{"compound": "Mo(110) precovered with 0.5 ML O in threefold hollow sites (2×1), with 7.2 Cl/nm² then adsorbed", "system": "removal of one surface atom as MoO2Cl2(g), A = 1.12 nm² per surface cell", "method": "r²SCAN+rVV10", "remark": "not checked against measurements; a rebuilt layer, which a real surface needn't reach; an upper bound", "removal energy (at the easiest site found, with any ligands taken from the surface) [eV]": 3.51}
{"compound": "gaseous TiCl3", "method": "PBE0-D3(BJ)", "dipole moment [D]": 0.00, "HOMO energy [eV]": -7.67, "theoretical HOMO-LUMO gap [eV]": 4.49, "zero-point energy [kJ/mol]": 9.9, "standard entropy at 298 K [J/(mol K)]": 333, "harmonic wavenumber of the strongest infrared band [cm-1]": 503}
{"compound": "one added water molecule (whole or as two hydroxyls) in amorphous In-Ga oxide (In:Ga = 1:1)", "system": "at a site beside a void where it rests at charge 0 as two hydroxyls, with O bonded to In at 2.15 Å, Ga at 2.19 Å, In at 2.34 Å, and O bonded to In at 2.21 Å, In at 2.29 Å, Fermi level at the conduction band minimum, against water vapour", "method": "DD-PBE0", "remark": "a learned potential made the glass; not checked against measurements, and a related check on crystals missed; without dispersion; one site in one model", "formation energy (charge 0) [eV]": -0.94}
{"compound": "4H-silicon carbide", "system": "Cl–H complex (Cl_C–Hᵢ), 4H polytype, charge -1, spin 1/2, on the hexagonal site of C, about C1 symmetry, nucleus: Cl with 3 Si at 2.15 to 2.47 Å, part of the defect, 2.47 Å from the atom with the most spin", "method": "HSE", "remark": "the isotropic part lacks core polarization; in a test radical the isotropic part was over 25% off the all-electron value", "principal ³⁵Cl hyperfine value (smallest in size) [MHz]": 16.2, "principal ³⁵Cl hyperfine value (middle in size) [MHz]": 16.8, "principal ³⁵Cl hyperfine value (largest in size) [MHz]": 24.8}
{"compound": "amorphous Si3N4 with 4.3 NH2 and 4.3 NH per nm²", "system": "surface N atom (bonded to H and Si, and to Ta of the adsorbate; 1.1 Å below the adsorbate-free surface's top heavy atom) beside intact adsorbed TaCl5, coverage 0.86 per nm²", "method": "r²SCAN+rVV10", "remark": "one small patch, and a learned potential made the glass; the surface is metastable, as it has a lower form; a bond of the surface opens", "bond length N-H [Å]": 1.02, "bond length N-Si [Å]": 1.73, "bond length N-Ta (to the adsorbate) [Å]": 2.02}
{"compound": "amorphous Al₂O₃ with 7.2 OH per 100 Å² of surface", "system": "inhibitor layer of hexanethiol (bound by HexSH + OH* → C6H13S* + H2O), slab cell with a surface area of 1.11 nm²", "method": "ωB97M-V//r²SCAN+rVV10", "remark": "r2SCAN+rVV10 missed its lab check on layers' densities and losses; one patch of a glass that a learned potential made; the slab has a lower form", "saturation coverage (until sites run out or further molecules gain over 0.5 eV less than the first) [molecules per nm²]": 4.5}
{"compound": "gas-phase dissociative ionization e⁻ + BCl(OMe) → BCl⁺ + OCH3 + 2 e⁻", "method": "ωB97M-V//ωB97X-D3(BJ)", "remark": "not checked against measurements", "thermochemical threshold energy at 0 K [eV]": 13.93}
{"compound": "clean (111) facet of Cu", "system": "reaction Ru(EtCp)2 → C14H17Ru* + H* (by C-H scission; Ru(EtCp)2 = bis(ethylcyclopentadienyl)ruthenium) at a full inhibitor layer of pyrrole (bound by pyrrole → C4H4N* + ½ H2; 4.0 per nm²), 1.48 nm² surface unit cell, gas-phase pressure of 10 Pa", "method": "transition-state theory on optB88-vdW//r²SCAN+rVV10", "remark": "not checked against measurements; with estimated vibrations", "Arrhenius activation energy of the reaction from the adsorbed state (250 °C) [eV]": 1.73, "log10 of the rate constant of the reaction from the adsorbed state in s⁻¹ (250 °C)": -2.8, "log10 of the reaction probability per collision (250 °C)": -10.1}
{"compound": "clean (010)-oriented NiSi surface (Pnma convention, b shorter than a and c)", "system": "C atom (in CH3Cl2Si; bonded to 3 H and Si) of reacted SiMeCl3 (split into CH3Cl2Si (on Ni and Si) and Cl (on Si)), surface coverage 0.89 nm⁻²", "method": "RPBE ΔSCF on r²SCAN+rVV10 geometries", "remark": "not checked against measurements; the thin slab distorts; the surface is metastable, as it has a lower form; other products may be lower", "core-level C 1s binding-energy shift (relative to C bonded to 3 H and Si in gaseous SiMeCl3, after adding the adsorbate-free surface's work function) [eV]": -1.95}
{"compound": "monoclinic (P21/c) HfO2 with Al on 6.25% of the cation sites and compensating vacancies on 1.56% of the O sites", "system": "clamped to the polar phase's (001) plane at -3% biaxial strain, in its own lowest orientation, one quasi-random Hf30Al2O63 cell", "method": "r²SCAN+rVV10", "mean Born effective charge of Al [e]": 3.33, "mean Born effective charge of Hf [e]": 5.10, "mean Born effective charge of O [e]": -2.53}
{"compound": "a-In-Zn-O (cation ratio In:Zn = 1:5)", "system": "O atom (bonded to 4 Zn; 2.95 Å from the defect) at an O vacancy holding one H (charge +1; as H on metal; the missing O was bonded to 1 In and 3 Zn; nearest metals Zn at 1.9 Å, Zn at 2.0 Å, In at 2.4 Å, Zn at 2.8 Å and Zn at 3.1 Å)", "method": "LAK on r²SCAN geometries", "remark": "such values missed their lab check; a learned potential made the glass", "quadrupole coupling C_Q of ¹⁷O [MHz]": 1.97}
{"compound": "the gas-phase reaction Hf(N(CH3)2)3Cp + Si(NH2)4 → Hf(NHSi(NH2)3)(N(CH3)2)3 + CpH", "system": "second reactant: a molecular model of an amino group; surface modeled: silicon nitride", "method": "ωB97X-D3(BJ)", "remark": "the new group bends back onto the metal, which a surface may not allow", "Hf-N distance (new bond in the first product) [Å]": 2.11, "Hf-N Mayer bond order (new bond in the first product)": 0.91, "Hirshfeld charge on the Hf in the first product [e]": 0.68}
{"compound": "wurtzite gallium nitride", "system": "gallium–nitrogen divacancy (VGa–VN), total magnetic moment 1 μB for q = +1 and 0 μB for q = 0", "method": "r²SCAN", "mass-weighted displacement ΔQ between the charge states (+1/0) [amu^½ Å]": 1.50, "largest displacement of an atom between the charge states (+1/0) [Å]": 0.10}
{"compound": "HfO₂ (hafnium oxide)", "space_group": "Pca2₁, #29", "system": "V_O-mediated F_O diffusion, path: the lowest for long-range travel along one line, charge +3", "method": "r²SCAN", "remark": "the pair may not be bound; not checked against measurements", "migration barrier [eV]": 0.61}
{"compound": "V_O in amorphous In-Ga-Zn-O (In:Ga:Zn = 2:1:1 at. ratio)", "system": "171-atom model no. 2", "method": "r²SCAN", "remark": "a learned potential made the glass; not checked against measurements; the RPA puts such levels lower in energy; corrected for the glass's own relaxation", "transition level below conduction band (+2/0, between each charge's most stable site) [eV]": -0.57}
{"compound": "hydrogenated amorphous SiCN with 39 atomic percent hydrogen (simulated as Si₃₆N₂₂C₂₈H₅₄)", "system": "reaction Si-N + HF → Si-F + H-N of one molecule with one Si-N bond, one typical 1.77 Å Si–N bond, bonded neighbours: 1 N and 3 C for the target Si, 3 Si for the outgoing N, whose back-bonds lie at 113° and 119° to the bond", "method": "transition-state theory on r²SCAN+rVV10", "remark": "not checked against measurements; the glass is a bond-switching model; the highest of 2 saddles; no tunnelling or back reaction", "log10 of the prefactor in s⁻¹ (including the zero-point term, 900 °C)": 12.2}